According to PBEsol, monoclinic CuAgCdI<sub>4</sub> in C2 has a CBM effective mass of 0.21 m_e.

At the PBEsol level, tetragonal Ra<sub>2</sub>ZrO<sub>4</sub> in I4/mmm (remark: doubtful) shows a CBM effective mass of 0.54 m_e.